Computed values

compound & system & functional & remark & principal component of A(¹⁷⁷Hf) with the smallest absolute value [MHz] & intermediate-magnitude principal value of the ¹⁷⁷Hf hyperfine tensor [MHz] & largest-magnitude principal value of the ¹⁷⁷Hf hyperfine tensor [MHz] \\
\hline
ferroelectric orthorhombic hafnium dioxide & F-Al pair (FO–AlHf), charge +1, spin 1/2, on the O site with 3 Hf at a mean 2.10 Å, about C1 symmetry, nucleus: Hf with 7 O at 2.01 to 2.30 Å, 2.3 Å from the atom with the most spin & HSE06 hybrid DFT & a lower, rearranged state exists; the electron may be partly the host's own; the isotropic part lacks core polarization & -8.76 & -9.00 & -9.56 \\